Calculated properties

Crystal, Symmetry, System, Method, Remark, Result
Mn2NiGa3, P4/mmm, -, PBEsol, -, density 8.412 g/cm^3; mean nearest-neighbour distance 2.546 angstrom; cell parameter a 2.699 angstrom; cell length c 10.24 angstrom; ⟨d⟩ from the Ga site to its 12 NNs 2.606 angstrom
ScHfAu4Si2, Amm2, -, r2SCAN, -, cell parameter a 6.985 angstrom; unit-cell edge length b 4.027 angstrom; cell length c 9.916 angstrom; density 12.71 g/cm^3; mean nearest-neighbour distance 2.606 angstrom; minimum distance from Si to its nearest neighbors 2.533 angstrom
CuGe2As3, "Imm2, no. 44", -, PET-OMat-S (machine-learned potential), -, frequency of the lowest Γ-point optical mode (negative values denote imaginary frequencies) 61.43 cm-1
XeC2O4F2, C2/m, -, rVV10, -, frequency of the lowest Γ-point optical mode (negative values denote imaginary frequencies) 59.57 cm-1
Rb2MgHgF6, "Fm-3m, no. 225", -, PET-MAD-S 1.6 (machine-learned potential), -, average volume per atom 15.7 A^3/atom
selenium(IV) oxide, "Pmc2_1, no. 26", under biaxial strain of -0.75% in the (100) plane, LDA, -, computed energy gap 3.54 eV
germanium(IV) sulfide, "I-42d, no. 122", "ε = +3% along [001], all other strain components zero", PET-OMat-S (machine-learned potential), -, strain-induced change in total energy 2.474 meV/atom; stress along the uniaxial loading direction (positive for tension) 1.032 GPa
K2TeAt6, "I4/m, no. 87", -, r2SCAN, -, average volume per atom 46.4 A^3/atom
Sc3FeIn, "Pm-3m, no. 221", -, HSE06, -, average DOS within approximately ±0.2 eV of the Fermi level 0.623 states/eV per atom
MgMnRu4Ga2, "Immm, no. 71", -, PBEsol, -, density 9.589 g/cm^3; mean nearest-neighbour distance 2.569 angstrom; cell parameter a 5.972 angstrom; unit-cell edge length b 5.992 angstrom; cell length c 12.06 angstrom
CsMg2Cd2As3, "Pmmm, no. 47", -, PBEsol, -, hole conductivity effective mass (directional harmonic mean) 0.200 m_0
Zr4Ag3Au5, "I4mm, no. 107", -, MS0, -, computed energy gap 0.00 eV
Li3VSSe3, "R3m, no. 160", -, r2SCAN, without LO-TO splitting, highest phonon wavenumber at q = 0 (without LO–TO splitting) 505 cm-1
Sb4MnSe8, "R-3m, no. 166", using the Ti4MnSe8 cell parameters, PBEsol+DMFT, -, highest long-lived on-site d-electron moment in the paramagnetic (PM) phase 3.286 Bohr magnetons; instantaneous d-shell moment (maximum over sites) 3.499 Bohr magnetons
Pb2CdS3, "I4/mmm, no. 139", "+1.5% (110) biaxial strain, out-of-plane dimension fixed", DSH, -, computed min. direct gap 1.684 eV
HfCo8, "I4/mmm, no. 139", ferromagnetic configuration, TM, -, average DOS within approximately ±0.4 eV of the Fermi level 0.994 states/eV per atom; spin polarisation of the electronic states near the Fermi level -65.95 %; maximum local spin moment 1.510 Bohr magnetons
manganese aluminum boride MAB phase, -, under biaxial strain of -2.4% in the (100) plane, r2SCAN, -, net spin moment 0.15 μB/atom
NbMoAl6, "P4/mmm, no. 123", uniaxial strain ε = -4.5% along [001], r2SCAN, -, average Poisson strain 1.029 %
TiCu3, "Pm-3m, no. 221", -, r²SCAN+SOC, -, net spin moment 0.42 μB/atom
Gd2Fe2O3Se2, "I4/mmm, no. 139", -, MACE-MPA-0 (machine-learned potential), without LO-TO splitting, highest phonon wavenumber at q = 0 (without LO–TO splitting) 471 cm-1
Sr2RuS4, "I4/mmm, no. 139", at 4 GPa, revTPSS, -, computed energy gap 0.00 eV
Hf2IrSi2, "P4/mbm, no. 127", -, r2SCAN, -, average volume per atom 16.1 A^3/atom
Nb3W3Mo2, "Cmm2, no. 35", uniaxial strain ε = +1% along [100], HSE06, -, average DOS within approximately ±0.2 eV of the Fermi level 0.490 states/eV per atom
Ga4AlN2As3, "R3m, no. 160", under biaxial strain of +2% in the (0001) plane, r2SCAN, -, average volume per atom 18.3 A^3/atom